Compound, Space group, System, Theory, Result
Si7C3Ge4, #1, -, GFN1-xTB (tight binding), density of states within about 0.4 eV of the Fermi level 0.054 states/eV per atom
YPt3As, #107, "Ag_Pt defect (8-fold site), substitution level 1/15", GGA-PBEsol, density of states within about 0.4 eV of the Fermi level 0.450 states/eV per atom
ScCu9Ga2, #12, -, r²SCAN, density of states within about 0.4 eV of the Fermi level 0.447 states/eV per atom
CuAsSe, #62, -, GGA-PBEsol, density of states within about 0.4 eV of the Fermi level 0.166 states/eV per atom
SrPt4Ge12, Im-3, "Au substituting for Pt, 12.5% Au", r²SCAN, density of states within about 0.4 eV of the Fermi level 0.463 states/eV per atom
IrNi7GeSi7, #6, -, optPBE-vdW, density of states within about 0.4 eV of the Fermi level 0.303 states/eV per atom
Sc3Cu4Si4, C2/m, -, HSE, density of states within about 0.4 eV of the Fermi level 0.179 states/eV per atom
ScPd6Sb, #123, "As_Sb defect, substitution level 1/4", r²SCAN, density of states within about 0.4 eV of the Fermi level 0.437 states/eV per atom
Nb4W3, #166, -, r2SCAN-L, density of states within about 0.4 eV of the Fermi level 0.886 states/eV per atom
NbMoCr2C2, P4mm, -, r²SCAN, density of states within about 0.4 eV of the Fermi level 0.629 states/eV per atom
Li6La2Ag7Au, Pm, -, GGA-PBEsol, density of states within about 0.4 eV of the Fermi level 0.432 states/eV per atom; energy of mixing from Li3LaAg4 and Li3LaAu4 in the R-3m structure -11.87 meV/atom
Cu2ZnAlSe4, #121, "Ge_Al defect, substitution level 1/4", GGA-PBEsol, density of states within about 0.4 eV of the Fermi level 0.431 states/eV per atom